Simulation summary

Formula	Space group	Functional	Remark	Formation energy from the elements [eV atom⁻¹]
tetragonal Rb2GeCl5Br	No. 107	DFT-HSE06	-	-1.44
Mg6ZnSe3Te4	R3m	AM05	-	-0.88
rhombohedral BiCaBaSbO6	No. 146	PBEsol+D3(BJ)	-	-2.23
tetragonal AgCuAu2Sc2	No. 139	r²SCAN+SOC	-	-0.61
PtIrGe2	Pmc21	DFT-PBEsol	-	-0.47
tetragonal Al4MgAgLa	No. 123	DFT-HSE06	-	-0.19
Li3SbSe4	I-42m	DFT-r2SCAN	-	-0.90
cubic SnAu4Mg3	No. 229	DFT (LDA)	doubtful: it includes the strain energy of another functional's geometry	-0.46
Ti2ZnIn	P4/mmm	r²SCAN+rVV10	-	-0.25
CsYIn2Br3Cl3	P1	DFT-PBEsol	-	-1.59
cubic Co4RhNb	No. 216	DFT-HSE06	-	-0.22
rhombohedral FeVO3	No. 161	DFT-r2SCAN	-	-2.08
monoclinic Hg2MgS3	No. 9	SOGGA	doubtful: it includes the strain energy of another functional's geometry	-0.54
tetragonal Rh4Ti	No. 87	DFT-r2SCAN	-	-0.47
tetragonal CuLaCa2	No. 99	PET-OMat-S (machine-learned potential)	-	-0.03
CdB2ZrS3O3	P1	r²SCAN+D3(BJ)	doubtful: it includes the strain energy of another functional's geometry	-1.81